Simulation summary

Calculations on NaNbS2 [P6_3/mmc, #194] with DFT (r2SCAN) yield a principal EFG component Vzz at the Na site of -0.96 ×10²¹ V/m², an EFG asymmetry parameter η at the Na site of 0.00, a magnitude of e²qQ/h at the Na site of 2.40 MHz, a frequency of the uppermost Na NQR line of 1.20 MHz, a principal EFG component Vzz at the Nb site of -3.68 ×10²¹ V/m² and an EFG asymmetry parameter η at the Nb site of 0.00. With DFT (r2SCAN), we obtain for TlAsF6 [R-3, #148] a principal EFG component Vzz at the F site of 19.6 ×10²¹ V/m² and an EFG asymmetry parameter η at the F site of 0.08. With DFT (r2SCAN), we obtain for ScRh2Sn [P4/mmm, #123] a principal EFG component Vzz at the Sn site of 7.00 ×10²¹ V/m² and an EFG asymmetry parameter η at the Sn site of 0.00. Calculations on La3FeSn [Pm-3m, #221] with DFT (r2SCAN) yield a principal EFG component Vzz at the La site of 24.5 ×10²¹ V/m², an EFG asymmetry parameter η at the La site of 0.00, a magnitude of e²qQ/h at the La site of 122 MHz, a frequency of the uppermost La NQR line of 26.2 MHz, a principal EFG component Vzz at the Fe site of 0.00 ×10²¹ V/m² and a principal EFG component Vzz at the Sn site of 0.00 ×10²¹ V/m². With DFT (r2SCAN), we obtain for Pt5Al [C2/m] a principal EFG component Vzz at the Al site of -1.47 ×10²¹ V/m², an EFG asymmetry parameter η at the Al site of 0.15, a magnitude of e²qQ/h at the Al site of 5.19 MHz and a frequency of the uppermost Al NQR line of 1.55 MHz. Calculations on Sc4AsP2S [P2/m, #10] with DFT (r2SCAN) yield a principal EFG component Vzz at the As site of 0.30 ×10²¹ V/m², an EFG asymmetry parameter η at the As site of 0.67, a magnitude of e²qQ/h at the As site of 2.28 MHz, a frequency of the uppermost As NQR line of 1.22 MHz, a principal EFG component Vzz at the S site of -0.58 ×10²¹ V/m² and an EFG asymmetry parameter η at the S site of 0.36. With DFT (r2SCAN), we obtain for Pd3Au3Zn2 [P-62m, #189] a principal EFG component Vzz at the Pd site of 5.81 ×10²¹ V/m², an EFG asymmetry parameter η at the Pd site of 0.36, a magnitude of e²qQ/h at the Pd site of 92.7 MHz, a frequency of the uppermost Pd NQR line of 27.2 MHz, a principal EFG component Vzz at the Zn site of 3.14 ×10²¹ V/m² and an EFG asymmetry parameter η at the Zn site of 0.00. Calculations on Y2CuGa2Ge [P-6m2, #187] with DFT (r2SCAN) yield a principal EFG component Vzz at the Ge site of 0.59 ×10²¹ V/m², an EFG asymmetry parameter η at the Ge site of 0.00, a magnitude of e²qQ/h at the Ge site of 2.78 MHz and a frequency of the uppermost Ge NQR line of 0.463 MHz.